Computed values

With ωB97M-V/SMD//B3LYP-D4, we obtain for the second transition state in the aqueous oxidation of the Si-H bond of Si(GeH3)3-H (a cluster model of SiGe) by H2O2 with NH3 (3 further explicit waters, etchant at 1 mol/L, its parts already together, multistep oxidation; at this point: H-O forms, Si-H breaks, O-O breaks and H transfer) (remark: probably too high, as this functional overestimates saddles with a long O-O bond) a Si-H Wiberg bond order (bond to the leaving group) of 0.59, an IAO partial charge of the central Si of 0.51 e and a leaving-hydrogen IAO charge of -0.08 e.
Calculations on a defect pair of aluminum at the titanium position and magnesium at the titanium position (AlTi–MgTi) in rutile TiO2 (P42/mnm, #136) (charge 0, spin 1/2, about C1 symmetry, nucleus: O with 1 O at 1.33 Å, 1 Al at 1.94 Å, 1 Mg at 2.29 Å and 1 Ti at 2.63 Å, 1.33 Å from the atom with the most spin) with PBEsol on HSE06 geometries (remark: a lower, rearranged state exists; the sign means little, as η is near 1) yield a quadrupolar coupling constant χ of oxygen-17 of -14.6 MHz.